{"formula": "Ru(CO)(ads) → Ru(ads) + CO(ads) on Ru(10-15)", "xc": "harmonic transition-state theory on RPBE//rev-vdW-DF2", "remark": "an earlier saddle may be higher", "log10 of the rate constant of the forward reaction in s⁻¹ at 200 °C": 9.6, "log10 of the rate constant of the forward reaction in s⁻¹ at 300 °C": 10.1, "log10 of the rate constant of the forward reaction in s⁻¹ at 400 °C": 10.5, "log10 of the reverse rate constant in s⁻¹ at 300 °C, per site at unit coverages": 13.1}